r2SCAN+rVV10 run on Rb2NaAlSb2 (Ibam) finished: field gradient Vzz (Rb) = -2.37 ×10²¹ V/m², field gradient's asymmetry (Rb) = 0.07, quadrupole coupling size (Rb) = 7.66 MHz, highest NQR line (Rb) = 3.83 MHz, field gradient Vzz (Na) = 0.88 ×10²¹ V/m², field gradient's asymmetry (Na) = 0.17
r2SCAN+rVV10 run on Na3Tl3SrI8 (R-3m) finished: field gradient Vzz (Na) = -0.048 ×10²¹ V/m², field gradient's asymmetry (Na) = 0.12, quadrupole coupling size (Na) = 0.120 MHz, highest NQR line (Na) = 0.060 MHz, field gradient Vzz (Tl) = -3.27 ×10²¹ V/m², field gradient's asymmetry (Tl) = 0.17
r2SCAN+rVV10 run on Ta₄GaTe₆Se₂ (#44) finished: field gradient Vzz (Ga) = -1.73 ×10²¹ V/m², field gradient's asymmetry (Ga) = 0.51, quadrupole coupling size (Ga) = 7.16 MHz, highest NQR line (Ga) = 3.73 MHz, field gradient Vzz (Se) = -2.39 ×10²¹ V/m², field gradient's asymmetry (Se) = 0.14
r2SCAN meta-GGA run on Rh3P2 (P-4m2) finished: field gradient Vzz (P) = 3.53 ×10²¹ V/m², field gradient's asymmetry (P) = 0.03
r2SCAN+U run on RbKUF6 (P-31c) finished: field gradient Vzz (Rb) = 3.31 ×10²¹ V/m², field gradient's asymmetry (Rb) = 0.09, quadrupole coupling size (Rb) = 10.7 MHz, highest NQR line (Rb) = 5.36 MHz, field gradient Vzz (K) = 1.69 ×10²¹ V/m², field gradient's asymmetry (K) = 0.17
r2SCAN+rVV10 run on N₂H₈CrO₄ (#12) finished: field gradient Vzz (Cr) = 0.83 ×10²¹ V/m², field gradient's asymmetry (Cr) = 0.50, quadrupole coupling size (Cr) = 3.02 MHz, highest NQR line (Cr) = 1.57 MHz
r2SCAN+rVV10 run on GdTeCl (P4/nmm) finished: field gradient Vzz (Gd) = -3.14 ×10²¹ V/m², field gradient's asymmetry (Gd) = 0.01, quadrupole coupling size (Gd) = 96.4 MHz, highest NQR line (Gd) = 48.2 MHz, field gradient Vzz (Te) = -8.66 ×10²¹ V/m², field gradient's asymmetry (Te) = 0.01
r2SCAN+rVV10 run on InSb3Te6 (P21/m) finished: field gradient Vzz (In) = 5.06 ×10²¹ V/m², field gradient's asymmetry (In) = 0.17, quadrupole coupling size (In) = 94.4 MHz, highest NQR line (In) = 15.7 MHz
r2SCAN meta-GGA run on InZr₃Hf₂ (#26) finished: field gradient Vzz (In) = 10.5 ×10²¹ V/m², field gradient's asymmetry (In) = 0.52, quadrupole coupling size (In) = 196 MHz, highest NQR line (In) = 32.0 MHz
r2SCAN+rVV10 run on SnAcTlCl₆ (#102) finished: field gradient Vzz (Tl) = 4.07 ×10²¹ V/m², field gradient's asymmetry (Tl) = 0.02, field gradient Vzz (Ac) = 11.2 ×10²¹ V/m², field gradient's asymmetry (Ac) = 0.64, field gradient Vzz (Sn) = -1.71 ×10²¹ V/m², field gradient's asymmetry (Sn) = 0.61
r2SCAN+rVV10 run on AgK₂RbO (#123) finished: field gradient Vzz (Rb) = -17.1 ×10²¹ V/m², field gradient's asymmetry (Rb) = 0.00, quadrupole coupling size (Rb) = 55.3 MHz, highest NQR line (Rb) = 27.6 MHz, field gradient Vzz (K) = -8.80 ×10²¹ V/m², field gradient's asymmetry (K) = 0.00
r2SCAN meta-GGA run on IrRbF₆ (#166) finished: field gradient Vzz (Rb) = 2.25 ×10²¹ V/m², field gradient's asymmetry (Rb) = 0.00, quadrupole coupling size (Rb) = 7.25 MHz, highest NQR line (Rb) = 3.62 MHz, field gradient Vzz (F) = 17.1 ×10²¹ V/m², field gradient's asymmetry (F) = 0.28